{"formula": "HfO2", "sg": "Pca21", "case": "interstitial H next to interstitial O, charge +1, at a 3-fold site of O, C1 symmetry, local vibrational mode: the 2nd highest of 4, mainly a stretch of O-O", "xc": "r2SCAN", "remark": "the structure may be metastable in r2SCAN", "share of the mode's kinetic energy (on an O 1.45 Å from the defect's O)": 0.52, "share of the mode's kinetic energy (on the defect's O)": 0.46}